{"formula": "Mg4Mo3WN8", "sg": "Imm2", "xc": "DFT (PBEsol)", "mean electron effective mass [m_e]": 0.59}
{"formula": "CdCs2GeTe4", "sg": "I-42m", "xc": "SCAN", "hole mass (harmonic mean over directions) [m_e]": 0.578}
{"formula": "Pb3GeS3Se", "sg": "R3m", "xc": "r2SCAN meta-GGA", "mean electron effective mass [m_e]": 0.19}
{"formula": "Hg6SSe2Te3", "sg": "Pmm2", "xc": "PET-OMAD-S (machine-learned potential)", "bulk modulus [GPa]": 45}